Q: What does DFT (r2SCAN) give for trigonal Ti3CoS6 (P-31c)?
A: The number of electrons in occupied 3d states per Co atom is 7.7, the Co 3d-band center vs. EF (occupied states) is -2.12 eV, the number of electrons in occupied 3d states per Ti atom is 2.7, the Ti 3d-band center vs. EF (occupied states) is -3.51 eV, the number of electrons in occupied 3p states per S atom is 4.6 and the S 3p-band center vs. EF (occupied states) is -4.02 eV.

Task: estimate the DFT (r2SCAN) result for cubic ZrHf3O (Pm-3m).
Answer: elastic constant C11 211 GPa, elastic constant C12 103 GPa and elastic constant C44 99.4 GPa

Q: What does DFT (r2SCAN) give for orthorhombic Cd2Ba (Imma)?
A: The interband ε2 at 3 eV is 8.4 and the interband ε2 at 5 eV is 2.9.

Q: What does DFT (r2SCAN) give for rhombohedral ScBiO3 (R3m)?
A: The theoretical SOC-corrected minimum direct gap is 3.66 eV.